The reaction Mg* + 2 Cl* + CH3OH(g) → Mg vacancy + MgCl(OCH3)(g) + HCl(g) at a top Mg atom (originally bonded to 5 Cl) on MgCl₂(101̄4) (1.56 nm² cell) was studied in HSE06-D3(BJ)//r²SCAN+rVV10 (remark: r2SCAN+rVV10 missed its lab check on which materials etch), where its overall reaction energy, normalized per atom removed equals 4.37 eV.

the gas-phase dissociative ionization e⁻ + GaMe2(NHMe) → GaMe(NHMe)⁺ + CH3 + 2 e⁻ was studied in ωB97M-V//ωB97X-D3(BJ) (remark: not checked against measurements), where its thermodynamic threshold energy at 0 K equals 9.43 eV.

Within r²SCAN-D4//ωB97X-D3(BJ), the gas-phase ion-pair formation e⁻ + Zr(SiMe3)Cl3 → Zr(SiMe3)Cl2⁺ (rearranged) + Cl⁻ + e⁻ (remark: not checked against measurements) is found to have a thermodynamic threshold energy at 0 K of 7.83 eV.

Within DFT (r2SCAN), the interstitial Frank partial in boron arsenide in F4̄3m, no. 216 (Burgers vector 1/3⟨111⟩, line along ⟨110⟩, fault plane (111), core structure: 5/7 ring, with every atom fourfold, dipole array with cores 17 Å apart) (remark: not checked against measurements) is found to have a minimum Voronoi atomic volume deviation from the bulk value in the B dislocation core of -14.4 % and a max. ΔV/V_bulk of the atomic Voronoi cells at the B core of 12.3 %.

An unsupported 1.78-nm-thick nanosheet with (111) faces, made of iridium in Fm3̄m, no. 225 (8 atomic layers, 300 K, current along [1-21]) was studied in PBEsol on rescaled r²SCAN geometries (remark: not checked against measurements), where its ballistic conductance per width G/W at -0.2 eV relative to the Fermi level equals 41.2 G₀/nm, its ballistic conductance per width G/W at -0.1 eV relative to the Fermi level equals 39.5 G₀/nm, its ballistic conductance per width G/W at +0.1 eV relative to the Fermi level equals 36.8 G₀/nm and its ballistic conductance per width G/W at +0.2 eV relative to the Fermi level equals 36.2 G₀/nm.

Within rev-vdW-DF2 on r²SCAN+rVV10 geometries, single Au atom on freestanding monolayer h-BN with one N vacancy (remark: not checked against measurements) is found to have a ΔE‡ for downward passage through the sheet, relative to the landing site on the upper face of 3.62 eV and a crossing barrier from the lower face to the upper face, with the landed adatom as initial state of 3.62 eV.

An O atom (bonded to 1 In and 2 Ga at 1.82 to 2.07 Å) in underdense amorphous InGaZnO₄ of density 5.24 g/cm³ (defect-free, quenched sample 5) was studied in LAK on r²SCAN geometries (remark: such values missed their lab check; a learned potential made the glass), where its ¹⁷O NMR quadrupolar coupling parameter C_Q equals 5.33 MHz.

Within r²SCAN on HSE06 geometries, a Re_Si center in α-quartz silicon dioxide in P3₂21, no. 154 (charge -1, spin 2, about C2 symmetry, nucleus: O with 1 Si at 1.58 Å and 1 Re at 1.97 Å, 1.97 Å from the atom with the most spin, mean of 2 alike) (remark: the ground state is unsure; in a test radical the isotropic part was over 25% off the all-electron value) is found to have a ¹⁷O A_iso of -9.50 MHz and an anisotropic part b of the ¹⁷O hyperfine interaction (A∥ = a_iso + 2b) of 2.62 MHz.

the aqueous equilibrium [BiF(H2O)7]²⁺ ⇌ [BiF(OH)(H2O)3]⁺ + 3 H2O + H⁺ was studied in ωB97M-V/C-PCM//B3LYP-D4 with no outer waters and a literature proton hydration energy (remark: the same calculation in ωB97M-V/SMD missed its lab check), where its −log Ka at 25 °C equals -2.8.

Within LAK on r²SCAN geometries, an O atom (bonded to 2 In and 1 Ga; 2.67 Å from the defect) at an O vacancy holding two H (charge +2; as one H on metal and a hydroxyl; the missing O was bonded to 3 In and 1 Ga; nearest metals Ga at 1.8 Å, In at 2.3 Å, In at 2.3 Å, In at 2.3 Å and In at 3.5 Å) in amorphous In-Ga-Zn oxide (In:Ga:Zn = 5:1:3) (remark: such values missed their lab check; a learned potential made the glass) is found to have a ¹⁷O NMR quadrupolar coupling parameter C_Q of 4.68 MHz.

An inhibitor layer of 1,3-diisopropylimidazol-2-ylidene (bound by IiPr → IiPr*) on a-Al₂O₃ (7.2 OH/nm²) (1.11 nm² cell) was studied in r²SCAN+rVV10 (remark: this method missed its lab check on layers' densities and losses; one more molecule would fit; one patch of a glass that a learned potential made; the slab has a lower form), where its mean reaction energy of the molecules added between 0 and 0.9 per nm² equals -2.02 eV and its mean reaction energy of the molecules added between 0.9 and 1.8 per nm² equals -0.64 eV.

the gas-phase ligand exchange Cu(acac)2 + SiH2Cl2 → CuH(acac) + SiHCl2OC(CH3)(CHC(CH3)(O)) (acac: acetylacetonate) was studied in r²SCAN-D4//ωB97X-D3(BJ) (remark: not checked against measurements), where its enthalpy of reaction at 298 K equals 80.6 kJ/mol.

Within r²SCAN+rVV10, Ru_5/1T-HfS₂ (monolayer) (lowest heaped or upright form) is found to have a min. d(Ru–Ru), intracluster of 2.44 Å, a nearest-neighbour distance to surface S of 2.13 Å, a Bader charge transfer from the cluster to the support (positive when the cluster loses electrons) of 0.52 e, a sum of the Hirshfeld spin moments of the cluster atoms of 2.2 μB and an adhesion energy of the cluster to the support, without cluster relaxation energy (positive = attractive) of 9.09 eV.

Within PBE0-D3(BJ), the gas-phase reaction Si(NMe2)4 + H2O → Si(NMe2)3(OH) + HNMe2 (remark: not checked against measurements) is found to have a reaction enthalpy at 298 K of -38.4 kJ/mol and a ΔS(298 K, 1 bar) for the reaction of 46 J/(mol K).

A Nᵢ center in monoclinic hafnium dioxide in P2₁/c, no. 14 (charge +2, C1 symmetry, local vibrational mode: the 2nd highest of 2, an asymmetric O-N-O stretch) was studied in PBEsol at r²SCAN's lattice (remark: its lab check passed, but had no case like this), where its harmonic wavenumber equals 927 cm^-1.

Within DFT (PBEsol), the band of the Si-H stretch of SiH bonded to Ge and two Si (one mode per cell) at the reacting site after the step SiH2* → SiH* + H* (bridging neighbouring atoms of two dimers in one row (Si and Ge)) on otherwise clean Si(001)-2×1 (2.4 nm² cell) (remark: the product may have lower forms) is found to have a ⟨d⟩ of the stretching bonds of 1.526 Å.